| crystal | space group | functional | hyperbolic bandwidth [eV] | average interband dielectric loss factor ε″ over the 800–2500 nm band |
|---|---|---|---|---|
| BaYSe2 | R-3m | r2SCAN+rVV10 | 0.00 | 2.4 |
| BaAuBi3 | Pmn2_1 | r2SCAN+rVV10 | 0.00 | 33 |
| Hf4AuZnN2 | P-6m2 | DFT (r2SCAN) | 0.00 | 31 |
| CaAgIn2 | Cmcm | DFT (r2SCAN) | 0.00 | 37 |
| Fr3AuPo | P63/m | r2SCAN+rVV10 | 0.86 | 1.2 |
| BaAu4Ga2Al | R-3m | DFT (r2SCAN) | 0.04 | 41 |
| HfRh5Ge | P4/mmm | DFT (r2SCAN) | 0.00 | 45 |
| Ca8Rh3Ag2 | Cmmm | DFT (r2SCAN) | 0.00 | 37 |
| Ca2Zn2Al | C2/m | DFT (r2SCAN) | 0.00 | 40 |
| Y3Au2Cd3 | P-62m | DFT (r2SCAN) | 0.00 | 31 |
| Ti2PtGa | P4/mmm | DFT (r2SCAN) | 0.00 | 50 |
| HoNiSb2 | P4/nmm | DFT (r2SCAN) | 0.00 | 38 |